Simulation summary

At the r2SCAN+U level, Ti24Nb2O53 (C2, No. 5) shows a mass that the first step gives off as O2 of 0.2 %.

According to r2SCAN+U, Li4Co5Ge3O16 (P2, No. 3) has a mass that the first step gives off as O2 of 1.3 %.

According to r2SCAN+U, Ba2NiIrO6 (I4/mmm, No. 139) has a mass that the first step gives off as O2 of 3.6 %.

At the r2SCAN level, AgCuO2 (C2/m) shows a mass that the first step gives off as O2 of 7.9 %.

According to r2SCAN+U, WAs2O7 (P2_1/c, No. 14) has a mass that the first step gives off as O2 of 3.6 %.

At the r2SCAN level, A-site-ordered perovskite YCu3V4O12 shows a mass that the first step gives off as O2 of 3.6 %.

According to r2SCAN+U, Ti22Ta2O49 (Pmm2, No. 25) has a mass that the first step gives off as O2 of 0.7 %.

According to r2SCAN+U, Ba2ZnNiO5 (Pmc2_1, No. 26) has a mass that the first step gives off as O2 of 3.3 %.

According to r2SCANh, Bi4W2TeO15 (C2/c, No. 15) (species: O2, start: crystal) has a mass that the first step gives off as O2 of 0.5 %.

According to r2SCAN+U, Ag2W2O7 (Fd-3m, No. 227) has a mass that the first step gives off as O2 of 2.3 %.

At the r2SCANh level, BaLaCuTiO6 (P4/mmm, No. 123) (species: O2, start: crystal) shows a mass that the first step gives off as O2 of 1.7 %.

According to r2SCAN+U, YBi11W4Te4O42 (P1, No. 1) has a mass that the first step gives off as O2 of 0.7 %.

At the r2SCAN level, Ca3PtO6 (R-3) shows a mass that the first step gives off as O2 of 2.6 %.

At the r2SCAN+U level, Ba2NiNbO6 (R-3m) shows a mass that the first step gives off as O2 of 1.5 %.

At the r2SCAN+U level, CoSbO4 (I4_1md, No. 109) shows a mass that the first step gives off as O2 of 2.2 %.

According to r2SCAN, K2CdOsO6 (Fm-3m, No. 225) has a mass that the first step gives off as O2 of 3.4 %.

At the r2SCAN level, Ba2LaCu2TaO9 (P4/mmm) shows a mass that the first step gives off as O2 of 1.8 %.